Simulation summary

According to r2SCAN+rVV10, PSrTc in P4/nmm, #129 (remark: the magnetic order is undecided) has a magnetic moment per atom of 0.16 μB/atom.
According to r2SCAN, As16Be8Si4Sn3W in I-4, #82 has a computed energy gap of 0.77 eV.
At the r2SCAN level, the (010) surface of Y3Cu2 in Cmmm shows an E_surf of 0.98 J m⁻².
According to RPBE, Ag5InSn in C2/c, #15 has a DFT (RPBE) adsorption energy for H* of 0.353 eV, a ΔE_CO* (RPBE) of -0.16 eV and a ΔE_H* − ΔE_CO* from RPBE of 0.51 eV.
At the r2SCAN+rVV10 level, Hf3Te4 in P6_3/m, #176 shows an enthalpy of formation of -0.87 eV atom⁻¹.
At the r2SCAN level, AuPt31S32 in Immm, #71 shows an average volume per atom of 18.8 Å³/atom.
According to DD-RSH-CAM with spin-orbit coupling, SrCaHf2O6 in Imm2 has a computed energy gap of 7.08 eV.
At the PBEsol level, LaIr2Ga2 in P4/nmm shows a magnetic moment per atom of 0.00 μB/atom.
At the r2SCAN level, Ti16Fe15Sb in Fm-3m shows a computed energy gap of 0.00 eV.
According to r2SCAN, Ir2Mg3O9 in R-3c, #167 has a computed energy gap of 1.04 eV.
According to r2SCAN, a (100)-oriented surface of As4CdMgSn2 in I-4, #82 (remark: on (100), C next to Mg, H to As) has a CH4 dissociated-state energy with the fragments next to each other (r2SCAN meta-GGA) of 1.12 eV.
According to r2SCAN, A15 BiNb3 has an E_form of the lowest-energy stoichiometric antisite pair of 2.32 eV.